Computed values

Compound  Space group  System  Theory  Remark  Formation energy [eV per atom]  expt.
TaRu2Al  P4/mmm  -  r2SCAN  doubtful: it includes the strain energy of another functional's geometry  -0.74  -
ordered Ga0.5Al0.5N  P4/mmm  -  MACE-MPA-0 (machine-learned potential)  -  -0.60  -
Nb2W2S5Se3  P3m1  -  PBE  doubtful: it includes the strain energy of another functional's geometry  -0.81  -
rocksalt SiC  Fm-3m  -  r2SCAN  doubtful: it includes the strain energy of another functional's geometry  0.47  SiC (phase not stated): formation enthalpy -15 kcal/mol (298 K)
PbZnSe2  P-6m2  -  r2SCAN  doubtful: it includes the strain energy of another functional's geometry  -0.52  -
FePd3Cu3Al  P-4m2  -  PET-OMat-S (machine-learned potential)  -  -0.25  -
BeZn3S3Se  R3m  -  RPBE  -  -0.73  -
NbW3  Cmmm  -  PBEsol  -  -0.05  -
LaScF6  P2/m  -  PET-MAD-S 1.6 (machine-learned potential)  -  -4.21  -
Mo6AgS8  R-3  -  MS2  doubtful: it includes the strain energy of another functional's geometry  -0.65  -
HfTaNb2N4  P3m1  P3m1 order with 10% unlike pairs  r2SCAN  -  -1.41  -
Hf2TiO6  Immm  -  PBE  -  -3.22  -
ordered Sn1.5Ge1.5N4  Pm  -  SevenNet-l3i5+D3(BJ) (machine-learned potential)  -  0.04  -
Au2Ni3Sn2  Cm  -  PBE  -  -0.10  -
InGaAsP  Pmm2  -  PBEsol  -  -0.25  -
Li3TaNb2O9  Cm  -  PBE  doubtful: it includes the strain energy of another functional's geometry  -2.54  -
PbGe  P63/mmc  -  PBEsol  -  0.27  -
TaNb2C3  C2/m  C2/m order with 44% unlike pairs  r2SCAN  -  -0.60  -
sillimanite (Al2SiO5)  Pnma  -  rSCAN  doubtful: it includes the strain energy of another functional's geometry  -3.28  formation enthalpy -2584 kJ/mol (sillimanite, 298 K)
Fe2Co3Ag3  P4mm  -  AM05  doubtful: it includes the strain energy of another functional's geometry  0.29  -
RbNaCuBr4  I-4m2  -  PET-OMat-S (machine-learned potential)  -  -1.09  -
Sn2SrCaHf4O12  I4/mmm  -  MACE-MPA-0 (machine-learned potential)  -  -3.06  -
H2Sb2TiO6  P-3m1  -  PBE  doubtful: it includes the strain energy of another functional's geometry  -1.03  -
CaTiCo10  P6/mmm  -  PBE  doubtful  0.07  -
CaAl2ZrO6  Imm2  -  LDA  doubtful: it includes the strain energy of another functional's geometry  -3.63  -
Ru3Co2NiCu2  C222  -  PBEsol  -  0.22  -
LuNbO4  P-4m2  -  PBEsol  -  -3.02  -
RbYSn2O6  I-42m  -  PBEsol  -  -2.13  -
ordered Al0.5Ga0.5P  F-43m  -  r2SCAN  doubtful: it includes the strain energy of another functional's geometry  -0.63  -
Cd4STe2Se  Pmm2  -  RPBE  -  -0.53  -
Cu9InSn2  P2  -  PBEsol  -  0.04  -
PtSnSSe3  P3m1  -  PBE+D3(BJ)  -  -0.37  -